{"formula": "CH3CHCHCH2* → CH2CHCHCH2* + H* on Rh(100)", "xc": "rev-vdW-DF2", "remark": "not checked against measurements", "reaction energy (each species adsorbed separately) [eV]": -0.43}
{"formula": "CH3CH2I* → CH2CH2I* + H* on Ir(111) precovered with 4.8 I/nm²", "case": "slab cell with a surface area of 1.03 nm²", "xc": "r2SCAN+rVV10//rev-vdW-DF2", "remark": "not checked against measurements", "reaction energy (each species adsorbed separately) [eV]": -0.06}
{"formula": "the reaction Ru(acac)2(CO)2* → Ru(acac)2(CO)* + CO* on Ru(10-11)", "case": "acac: acetylacetonate", "xc": "optB88-vdW//rev-vdW-DF2", "remark": "this method puts whole depositions too far uphill", "reaction energy (each species adsorbed separately) [eV]": -0.93}
{"formula": "elementary step CH2CH* → CH2C* + H* on the Al/Cu-terminated θ-CuAl2(101) surface", "xc": "RPBE//rev-vdW-DF2", "remark": "not checked against measurements; the surface itself rearranges", "reaction energy (each species adsorbed separately) [eV]": 0.57}
{"formula": "reaction CH* → C* + H* on Al-terminated D023-ZrAl3(110)", "xc": "r2SCAN+rVV10//rev-vdW-DF2", "remark": "not checked against measurements", "reaction energy (each species adsorbed separately) [eV]": 0.78}
{"formula": "the reaction Ru(acac)2(CO)2* → Ru(acac)(CO)2* + acac* on Al/Ru-terminated RuAl(110)", "case": "acac: acetylacetonate", "xc": "r2SCAN+rVV10//rev-vdW-DF2", "remark": "this method puts whole depositions too far uphill; the slab's lower magnetic state isn't used", "reaction energy (each species adsorbed separately) [eV]": -1.44}
{"formula": "H-Ge(111) surface with each top Ge atom singly terminated", "case": "etch step (*Ge)SiH(OH)2 → *GeH + Si(OH)2(g) (Si(OH)2 leaving), A_cell = 1.25 nm²", "xc": "HSE06-D3(BJ)//r2SCAN+rVV10", "remark": "not checked against measurements", "reaction energy (to the adsorbed products, before desorption) [eV]": 1.67}
{"formula": "the reaction NiN* → Ni* + N* on Al-terminated NiAl(100)", "xc": "RPBE//rev-vdW-DF2", "remark": "this method puts whole depositions too far uphill", "reaction energy (each species adsorbed separately) [eV]": -0.91}
{"formula": "the reaction Hf(MeCp)2(CH3)* → Hf(MeCp)(CH3)* + (MeCp)* on Hf/N-terminated HfN(100)", "xc": "optB88-vdW//rev-vdW-DF2", "remark": "this method puts whole depositions too far uphill", "reaction energy (each species adsorbed separately) [eV]": -0.69}